DFT results

Calculations on a surface Ni atom (bonded to 4 Si, and to Cl of the adsorbate; 0.2 Å above the adsorbate-free surface's top heavy atom) beside intact adsorbed GaCl3 on bare NiSi(010), in the setting Pnma, whose b is the shortest axis (coverage 0.89 per nm²) with r2SCAN ΔSCF on r2SCAN+rVV10 geometries (remark: its lab check passed, but had no case like this; the thin slab distorts; the surface is metastable, as it has a lower form; partly dissociated, with a bond stretched by over 18%; at best metastable, as a reacted form is lower) yield a core-level Ni 2p3/2 binding-energy shift (relative to the substrate's own line) of -0.82 eV, an initial-state part of the Ni 2p3/2 shift (relative to the substrate's own line) of -0.80 eV and a final-state (screening) part of the Ni 2p3/2 shift (relative to the substrate's own line) of -0.02 eV.